DFT results

[r2SCAN] tetragonal Li10CuO4(O2)2 (No. 81): magnetic moment = 0.00 μ_B/atom